Formula, Space group, Method, Result
tetragonal RbKCl2F2, No. 107, r²SCAN, cell volume per atom 23.4 Å3/atom
tetragonal HfCuAs2, No. 129, r²SCAN, Hf 5d PDOS at EF (states/eV/Hf atom) 0.84; Cu 3d PDOS at EF (states/eV/Cu atom) 0.066; As 4s PDOS at EF (states/eV/As atom) 0.035; As 4p PDOS at EF (states/eV/As atom) 0.15
Sr2CuGe, P21/m, r²SCAN, "volume dependence of the magnetic moment, ∂ln m/∂ln V 4.95; bulk modulus (K) 26.3 GPa"
monoclinic KCuScF6, No. 5, r2SCAN+U, computed smallest valence-to-conduction band separation at the same k-point 3.11 eV